## ZnCd$_{5}$Ca$_{2}$Ba (C2/m)
DFT (r2SCAN) results
formation enthalpy: -0.34 eV per atom

## PtMnAs (P4/nmm)
DFT (r2SCAN) results
net magnetic moment μ: 1.36 μB per atom

## Cs2MoCl4 (P4/mmm)
hybrid DFT (HSE06) results
calculated minimum direct band gap: 3.18 eV
ρ: 2.99 g/cm^3

## strontium magnesium tetrafluoride (Cmcm)
PBE0 results
formation enthalpy: -3.85 eV per atom

## NiLu$_{2}$BaO$_{5}$ (Pnma)
r2SCAN+U results
calculated E$_{g}$: 2.31 eV

## KSi2O4Br (R-3m)
r2SCAN+rVV10 results
cell volume per atom: 20.1 Å3/atom

## CrYCaO$_{4}$ (Pc)
r2SCAN+U results
ρ: 4.75 g/cm^3
formation energy with respect to competing phases: 40 meV/atom

## Hg4CdO4 (C2/m)
r2SCAN+rVV10 results
net magnetic moment μ: 0.00 μB per atom

## Th2IrSi3 (P6/mmm)
DFT (r2SCAN) results
shear modulus μ: 80 GPa
elastic modulus: 202 GPa

## Ir$_{3}$Hf$_{3}$Ge$_{2}$ (Cmcm)
DFT (r2SCAN) results
ρ: 14.92 g/cm^3
formation energy with respect to competing phases: 144 meV/atom
cohesion energy: 6.82 eV per atom
DOS at E$_{F}$: 0.56 per eV per atom

## LaLiTe$_{2}$ (P3m1)
DFT (r2SCAN) results
ρ: 4.75 g/cm^3
formation energy with respect to competing phases: 32 meV/atom
cohesion energy: 4.11 eV per atom

## CmPS (Pnma)
r2SCAN+rVV10 results
cell volume per atom: 20.4 Å3/atom

## TcLaNaH$_{7}$ (P$\bar{4}$2$_{1}$m)
DFT (r2SCAN) results
ρ: 3.94 g/cm^3
formation energy with respect to competing phases: -31 meV/atom
cohesion energy: 3.19 eV per atom

## WCoCuTlO$_{6}$ (P1)
r2SCAN+U results
formation enthalpy: -1.43 eV per atom

## Cu$_{13}$Ni$_{2}$Li$_{5}$ (R$\bar{3}$m)
DFT (r2SCAN) results
formation enthalpy: 0.03 eV per atom

## BeHAsO4·H2O (P1)
r2SCAN+rVV10 results
cell volume per atom: 10.2 Å3/atom

## NiFe4Ti3O12 (P1)
r2SCAN+U results
remark: the magnetic order is undecided
largest site-resolved magnetic moment: 3.92 μ_B
volume magnetization μ$_{0M}$: 0.90 T
energy of the lowest non-ferromagnetic order relative to the ferromagnetic state: -24.6 meV per magnetic atom

## TiGd$_{4}$O$_{4}$Se$_{4}$ (C2/m)
DFT-PBE results
formation enthalpy: -2.62 eV per atom

## BI3 (P63/m)
DFT (r2SCAN) results
ρ: 3.82 g/cm^3
cohesion energy: 2.58 eV per atom
measured: density 3.96 g/cm³ (298 K), cohesive energy 2.38 eV per atom (heats of formation)

## PtBi$_{2}$O$_{2}$Br$_{4}$ (C2/m), start: r²SCAN
GW (G0W0@r2SCAN) results
calculated E$_{g}$: 2.50 eV

## La3NiO6 (C2/m)
r2SCAN+U results
formation enthalpy: -2.99 eV per atom

## K2NiI2Br2 (I4/mmm)
r2SCAN+rVV10 results
formation enthalpy: -1.24 eV per atom

## AlMoSi (Fdd2)
DFT (r2SCAN) results
ρ: 5.90 g/cm^3
formation energy with respect to competing phases: 27 meV/atom
DOS at E$_{F}$: 0.54 per eV per atom

## Ca$_{2}$SrF$_{6}$ (Immm)
DD-RSH-CAM with spin-orbit coupling results
calculated lowest direct band-to-band transition energy minus band gap in DD-RSH-CAM: 0.12 eV